gaseous VOCl2, name: dichlorooxovanadium / ωB97M-V//ωB97X-D3(BJ) / V 3d AO contribution to the ionized MO (vertical ionization) 77 % / V 4s AO contribution to the ionized MO (vertical ionization) 9 % / Cl 3p AO contribution to the ionized MO (vertical ionization) 9 % / r.m.s. radius of the orbital that loses an electron on vertical ionisation 1.1 Å
gaseous VOF, name: fluorooxovanadium / ωB97M-V//ωB97X-D3(BJ) / V 3d AO contribution to the ionized MO (vertical ionization) 94 % / r.m.s. radius of the orbital that loses an electron on vertical ionisation 0.9 Å